Calculated properties

Formula; Symmetry; Method; Remark; Formation energy per atom [eV/atom]
LaMnSb2; P4/nmm; r²SCAN; -; -0.8
PbNiFe₂; P4/mmm; MS1; -; 0.2
Ga₂InBP₄; R3m; PET-OMat-S (machine-learned potential); -; -0.1
Ni₅Cr; P4/mmm; MACE-MPA-0 (machine-learned potential); -; 0.0
Nb₂CSe₂; P3̄m1; LDA; doubtful: it includes the strain energy of another functional's geometry; -0.9
AuPd₅Sb; P4/mmm; WC; doubtful: it includes the strain energy of another functional's geometry; -0.2
Ga₂Ir₃Sr; P6/mmm; SevenNet-0 (machine-learned potential); -; -0.5
Al₂In₂N₃Sb; R3m; PBEsol; -; -0.5